Simulation summary

formula, space group, case, theory, remark, result
alpha-Al2O3, -, "Fe at an interstitial site (Fe_i), most stable configuration of each charge state", DFT (r2SCAN), not checked against measurements, "relaxation volume in charge state +3 with the Fermi level at the valence band maximum 13.6 Å^3; relaxation volume of the defect with charge +3, electron chemical potential at the CBM 37.5 Å^3"
Ta2AlC, P63/mmc, "Cl hopping between interstitial positions, rate-limiting saddle for three-dimensional diffusion, Cl bonded to 3 Ta, with host C atoms pushed off their ideal sites", DFT (r2SCAN), "rough, from a coarse k-mesh", relaxation volume ΔV_rel 22.6 Å^3
B4 ZnO, -, "Al substitutional on Zn neighboring an Ag substitutional on Zn (Al_Zn–Ag_Zn), most stable configuration of each charge state", hybrid DFT (HSE06), not checked against measurements, "relaxation volume in charge state +1 with the Fermi level at the valence band maximum 4.0 Å^3; relaxation volume of the defect with charge +1, electron chemical potential at the CBM 6.6 Å^3; linear strain dependence of the formation energy under in-plane biaxial tension on (001), defect charge +1, Fermi level pinned at the valence band edge -110 meV/%; minimum ∂E_form/∂ε over orientations, uniaxial tension along [100] with lateral relaxation, charge state +1, Fermi level at Ev -53 meV/%; max ∂E_form/∂ε for [100] uniaxial stress, tension positive, maximum taken over orientations, charge state q = +1, εF = VBM -13 meV/%"
rutile SnO2, P42/mnm, "Al substitutional on Sn neighboring an Al substitutional on Sn (Al_Sn–Al_Sn), most stable configuration of each charge state", DD-r2SCAN, not checked against measurements, relaxation volume in charge state 0 -12.4 Å^3
quartz (SiO2), P3221, "N substitutional on O neighboring a Ge substitutional on Si (N_O–Ge_Si), most stable configuration of each charge state", DFT (r2SCAN), not checked against measurements, "relaxation volume in charge state +1 with the Fermi level at the valence band maximum 4.4 Å^3; relaxation volume of the defect with charge +1, electron chemical potential at the CBM 19.3 Å^3"
rock-salt ZrN, Fm-3m, "missing Zr atom neighboring a Pd substitutional on Zr (V_Zr–Pd_Zr), in the most stable geometry along its diffusion pathway", DFT (r2SCAN), a rival form or path lies close; not checked against measurements, relaxation volume ΔV_rel 0.7 Å^3
Pt, Fm-3m, "Ag on Pt's site next to a vacancy of Pt, in the lowest form on its migration path", DFT-PBEsol, a rival form or path lies close; this method missed its lab check, relaxation volume ΔV_rel -5.3 Å^3
wurtzite GaN, P63mc, "Si substitutional on Ga neighboring a Mn substitutional on Ga (Si_Ga–Mn_Ga), most stable configuration of each charge state", hybrid DFT (HSE06), not checked against measurements, "relaxation volume in charge state 0 -1.4 Å^3; strain derivative of the formation energy in charge state 0 under tensile biaxial strain in the (001) plane 35 meV/%; strain derivative of the defect formation energy under uniaxial tension along [100], charge state 0 12 meV/%"
4H-SiC, P63mc, "Si-on-C antisite defect neighboring an O substitutional on C (Si_C–O_C), most stable configuration of each charge state", DD-r2SCAN, not checked against measurements, "relaxation volume in charge state 0 17.1 Å^3; strain derivative of the formation energy in charge state 0 under tensile biaxial strain in the (001) plane -403 meV/%; strain derivative of the defect formation energy for uniaxial stress along [100] (tensile strain positive), charge state 0, minimum over defect orientations -251 meV/%; highest slope of formation energy vs. tensile strain among defect orientations, uniaxial stress along [100], charge 0 7 meV/%"
wurtzite BeO, P63mc, "Ge at an interstitial site (Ge_i), in the most stable geometry along its diffusion pathway", hybrid DFT (HSE06), a rival form or path lies close; not checked against measurements, relaxation volume in charge state 0 25.2 Å^3
zinc-blende GaAs, F-43m, "interstitial Sb, in the lowest form on its migration path", DFT (r2SCAN), a rival form or path lies close; this method missed its lab check, "relaxation volume in charge state +1 with the Fermi level at the valence band maximum 40.8 Å^3; relaxation volume of the defect with charge +1, electron chemical potential at the CBM 58.6 Å^3"
BN, F-43m, "C on B's site next to Si on B's site, in its lowest form at each charge", DD-r2SCAN, not checked against measurements, "relaxation volume in charge state 0 8.1 Å^3; biaxial strain coefficient of the defect formation energy ((001) plane, tensile positive), lowest value over all orientations, charge state 0 -354 meV/%; upper bound over defect orientations of the formation energy change per unit tensile biaxial strain in the (001) plane, defect charge 0 -263 meV/%; strain derivative of the defect formation energy for uniaxial stress along [110] (tensile strain positive), charge state 0, minimum over defect orientations -286 meV/%; highest slope of formation energy vs. tensile strain among defect orientations, uniaxial stress along [110], charge 0 -72 meV/%"
rhombohedral LaAlO3, R-3c, "Co on Al's site, in its lowest form at each charge", hybrid DFT (HSE06), "rough, as the host's stress is far from linear; a doubtful electronic state; not checked against measurements", "relaxation volume in charge state +1 with the Fermi level at the valence band maximum -0.6 Å^3; relaxation volume of the defect with charge +1, electron chemical potential at the CBM -2.1 Å^3"
m-ZrO2, -, "missing O atom neighboring a Ca substitutional on Zr (V_O–Ca_Zr), most stable configuration of each charge state", DD-r2SCAN, not checked against measurements, "relaxation volume in charge state -2 with the Fermi level at the valence band maximum 8.4 Å^3; relaxation volume of the defect with charge -2, electron chemical potential at the CBM 7.7 Å^3; linear strain dependence of the formation energy under in-plane biaxial tension on (001), defect charge -2, Fermi level pinned at the valence band edge -145 meV/%; formation energy change per unit tensile strain under [100] uniaxial stress, q = -2, EF at the valence band maximum -115 meV/%"
diamond cubic Si, Fd-3m, "Sn at a substitutional site neighboring Pt at a substitutional site (Sn_Si–Pt_Si), most stable configuration of each charge state", hybrid DFT (HSE06), the spin is unsure, "relaxation volume in charge state 0 9.0 Å^3; biaxial strain coefficient of the defect formation energy ((001) plane, tensile positive), lowest value over all orientations, charge state 0 -149 meV/%; upper bound over defect orientations of the formation energy change per unit tensile biaxial strain in the (001) plane, defect charge 0 -29 meV/%; strain derivative of the defect formation energy for uniaxial stress along [110] (tensile strain positive), charge state 0, minimum over defect orientations -165 meV/%; highest slope of formation energy vs. tensile strain among defect orientations, uniaxial stress along [110], charge 0 25 meV/%"
wurtzite AlN, P63mc, "Y substitutional on Al neighboring a C substitutional on N (Y_Al–C_N), most stable configuration of each charge state", DFT (r2SCAN), not checked against measurements, "relaxation volume in charge state +3 with the Fermi level at the valence band maximum 19.1 Å^3; relaxation volume of the defect with charge +3, electron chemical potential at the CBM 39.4 Å^3; linear strain dependence of the formation energy under in-plane biaxial tension on (001), defect charge +3, Fermi level pinned at the valence band edge -222 meV/%; minimum ∂E_form/∂ε over orientations, uniaxial tension along [100] with lateral relaxation, charge state +3, Fermi level at Ev -113 meV/%; max ∂E_form/∂ε for [100] uniaxial stress, tension positive, maximum taken over orientations, charge state q = +3, εF = VBM -41 meV/%"
sinoite (Si2N2O), -, "Co at an interstitial site (Co_i), in the most stable geometry along its diffusion pathway", hybrid DFT (HSE06), a rival form or path lies close; not checked against measurements, "relaxation volume in charge state +1 with the Fermi level at the valence band maximum -5.3 Å^3; relaxation volume of the defect with charge +1, electron chemical potential at the CBM 3.9 Å^3"
beta-Ga2O3, C2/m, "Ge on Ga's site next to Zn on Ga's site, in its lowest form at each charge", DFT (r2SCAN), not checked against measurements, "relaxation volume in charge state 0 1.4 Å^3; strain derivative of the formation energy in charge state 0 under tensile biaxial strain in the (001) plane -23 meV/%; strain derivative of the defect formation energy under uniaxial tension along [100], charge state 0 -8 meV/%"
bixbyite In2O3, Ia-3, "Zn substitutional on In neighboring a Sn substitutional on In (Zn_In–Sn_In), most stable configuration of each charge state", DFT (r2SCAN), not checked against measurements, "relaxation volume in charge state 0 -6.3 Å^3; biaxial strain coefficient of the defect formation energy ((001) plane, tensile positive), lowest value over all orientations, charge state 0 65 meV/%; upper bound over defect orientations of the formation energy change per unit tensile biaxial strain in the (001) plane, defect charge 0 69 meV/%; strain derivative of the defect formation energy for uniaxial stress along [110] (tensile strain positive), charge state 0, minimum over defect orientations 7 meV/%; highest slope of formation energy vs. tensile strain among defect orientations, uniaxial stress along [110], charge 0 40 meV/%"
baddeleyite-type HfO2, -, "W substitutional on Hf neighboring a La substitutional on Hf (W_Hf–La_Hf), most stable configuration of each charge state", DFT (r2SCAN), not checked against measurements, "relaxation volume in charge state +1 with the Fermi level at the valence band maximum 8.4 Å^3; relaxation volume of the defect with charge +1, electron chemical potential at the CBM 9.3 Å^3; linear strain dependence of the formation energy under in-plane biaxial tension on (001), defect charge +1, Fermi level pinned at the valence band edge -150 meV/%; formation energy change per unit tensile strain under [100] uniaxial stress, q = +1, EF at the valence band maximum -28 meV/%"
zinc-blende InP, -, "P-on-In antisite defect neighboring a Mg substitutional on In (P_In–Mg_In), most stable configuration of each charge state", DFT (r2SCAN), -, "relaxation volume in charge state +1 with the Fermi level at the valence band maximum -17.8 Å^3; relaxation volume of the defect with charge +1, electron chemical potential at the CBM -4.1 Å^3; (dE_f/dε_∥)_min over orientations, (001) biaxial strain, tension positive, q = +1, EF = E_VBM 59 meV/%; maximum dE_f/dε over defect orientations for biaxial tensile strain in the (001) plane, q = +1, EF at the VBM 74 meV/%; minimum ∂E_form/∂ε over orientations, uniaxial tension along [110] with lateral relaxation, charge state +1, Fermi level at Ev 26 meV/%; max ∂E_form/∂ε for [110] uniaxial stress, tension positive, maximum taken over orientations, charge state q = +1, εF = VBM 37 meV/%"
Ge-I, -, "Ga at a substitutional site neighboring C at a substitutional site (Ga_Ge–C_Ge), most stable configuration of each charge state", hybrid DFT (HSE06), -, "relaxation volume in charge state -1 with the Fermi level at the valence band maximum -27.5 Å^3; relaxation volume of the defect with charge -1, electron chemical potential at the CBM -35.6 Å^3; linear strain dependence of the formation energy under in-plane biaxial tension on (001), defect charge -1, Fermi level pinned at the valence band edge 162 meV/%; minimum ∂E_form/∂ε over orientations, uniaxial tension along [110] with lateral relaxation, charge state -1, Fermi level at Ev 77 meV/%; max ∂E_form/∂ε for [110] uniaxial stress, tension positive, maximum taken over orientations, charge state q = -1, εF = VBM 81 meV/%"
alpha-quartz GeO2, P3121, "N on O's site next to Y on Ge's site, in its lowest form at each charge", DFT (r2SCAN), not checked against measurements, relaxation volume in charge state 0 19.9 Å^3
Ti2CN, I41/amd, "B at a vacancy trap on the Ti sublattice, 1 N and 2 C around the boron atom", DFT (r2SCAN), "rough, from a coarse k-mesh", relaxation volume ΔV_rel -1.0 Å^3